DFT results

## CdSe in P4_2/mnm, +3% isotropic strain within the (100) plane
HSE results
computed lowest direct band-gap energy E_dir: 1.479 eV
average in-plane stress (tensile positive): 1.712 GPa
experiment: unstrained CdSe (wurtzite, P63mc): band gap 1.73 eV (at Γ)